Crystal & Symmetry & Functional & Remark & Result \\
\hline
monoclinic AlCa$_{2}$GeP & #11 & DFT-r2SCAN & without LO-TO splitting & highest zone-center phonon frequency 378 cm-1 \\
tetragonal Ag$_{2}$CaS$_{4}$Sn & #121 & r2SCAN+rVV10 and r2SCAN & - & strongest infrared line 223 cm-1; strongest infrared line's intensity 642 km/mol; total infrared intensity 2142 km/mol; highest polar longitudinal frequency 376 cm-1 \\